Within LDA, GaAlSb2 (space group Cm) (uniaxially strained by -0.8% along [001]) (remark: doubtful: the gap is so narrow that the bands may be inverted) is found to have a hole mass (harmonic mean over directions) of 0.123 m_e. Within BLYP, YZnGaO4 (space group R3m) (+0.8% (10-10) biaxial strain) (remark: doubtful) is found to have a hole mass (harmonic mean over directions) of 1.701 m_e. Within rVV10, Cs2Se (space group P63/mmc) (at a pressure of 1 GPa) (remark: doubtful) is found to have a hole mass (harmonic mean over directions) of 0.791 m_e. Within r²SCAN, Mg4IBr7 (space group Cm) is found to have a hole mass (harmonic mean over directions) of 1.150 m_e. GeSi3O8 (space group Immm) (biaxially strained by +3% in the (010) plane, cell otherwise fixed) was studied in PBEsol, where its hole mass (harmonic mean over directions) equals 1.353 m_e, its energy relative to the unstrained cell equals 33.26 meV/atom and its mean in-plane stress, positive in tension equals 20.06 GPa. Cs2AgTaS4 (space group Fddd) (uniaxially strained by +3% along [100]) was studied in AM05, where its hole mass (harmonic mean over directions) equals 1.681 m_e, its energy relative to the unstrained cell equals 4.560 meV/atom and its uniaxial stress, positive in tension equals 1.444 GPa. Al3PAs2 (space group P3m1) was studied in WC, where its hole mass (harmonic mean over directions) equals 0.267 m_e, its shear modulus (Hill average) equals 41.44 GPa, its Young's modulus (Hill average) equals 105.5 GPa, its elastic constant C11 equals 140.6 GPa and its elastic constant C12 equals 49.90 GPa. Within MS2, Ge3Si3N8 (space group P-6) (remark: doubtful) is found to have a hole mass (harmonic mean over directions) of 5.093 m_e. Within PW91, Ga3AlP3As (space group R3m) (-1.5% biaxial strain in the (11-20) plane) is found to have a hole mass (harmonic mean over directions) of 0.253 m_e. In4Al2P5Sb (space group Cm) was studied in r²SCAN, where its hole mass (harmonic mean over directions) equals 0.208 m_e. Within PBEsol, Rb2SBr3I3 (space group R3m) (under +1.5% shear between [0001] and [1-100]) is found to have a hole mass (harmonic mean over directions) of 0.812 m_e, an energy relative to the unstrained cell of 0.146 meV/atom and a shear stress of 0.092 GPa. TiSi3C4 (space group P3m1) was studied in GFN1-xTB (tight binding), where its hole mass (harmonic mean over directions) equals 1.326 m_e, its shear modulus (Hill average) equals 88.71 GPa, its Young's modulus (Hill average) equals 230.1 GPa, its elastic constant C11 equals 355.5 GPa and its elastic constant C12 equals 132.1 GPa.